PbSi3 (P-4m2, #115)
functional: GGA-PBEsol
ρ: 5.012 g cm⁻³
mean nearest-neighbour distance: 2.452 angstrom
a-axis length: 4.059 angstrom
c: 5.861 angstrom
mean Pb-site bond distance (CN = 4): 2.620 angstrom

HfTa2N3 (P-3m1, #164)
functional: GGA-PBEsol
density of states within about 0.2 eV of the Fermi energy: 0.368 states/eV per atom